DFT results

## V6MnCo (space group Cmmm)
PET-OMat-S (machine-learned potential) results
volume: 12.5 A^3/atom

## LaMoN3 (space group Ama2), at the lattice parameters of YMoN3
r2SCAN results
mean distance to the closest neighbouring atom: 1.942 Å
average nearest-neighbor distance at the 6-coordinate La site: 2.429 Å

## NbMo (space group C2/m)
HSEsol results
bulk modulus: 241 GPa

## MnNi2 (space group C2/m), +2.25% [010] uniaxial strain, lateral dimensions fixed
PBEsol+DMFT results
largest long-lived d-shell local moment in the paramagnetic state: 3.367 μB
largest equal-time local magnetic moment of any d shell: 3.567 μB